Within r²SCAN+rVV10, a free-standing (100) film of 6 cation layers cut from polar orthorhombic (Pca21) Hf0.5Zr0.5O2 (polar axis c, Hf and Zr in alternate planes, 1×2 cell, bare) (remark: not checked against measurements) is found to have a projection of the mid-slab polar displacement onto its bulk direction, normalized by the bulk magnitude of 83 %, a magnitude of the cation off-centring relative to the anions, parallel to the surface, at the centre of the film of 0.240 Å and a polar displacement Δz (cation minus anion) in the central layers of the slab, toward the positive surface of 0.006 Å.

a slab model of the orthorhombic Pca21 HfO2 (101) surface (free-standing, 7 cation layers) (polar axis c, bare) was studied in r²SCAN+rVV10 (remark: not checked against measurements; it may have no barrier to the lower form; only metastable), where its projection of the mid-slab polar displacement onto its bulk direction, normalized by the bulk magnitude equals 56 %, its magnitude of the cation off-centring relative to the anions, parallel to the surface, at the centre of the film equals 0.160 Å and its polar displacement Δz (cation minus anion) in the central layers of the slab, toward the positive surface equals 0.071 Å.